DFT results

With r²SCAN+SOC, we obtain for a tetragonal La5Ag4Al(101) slab (P4/mmm, tetragonal) (11.0 Å thick film) (remark: doubtful: it includes the strain energy of another functional's geometry) an E_surf of 1.04 J/m2.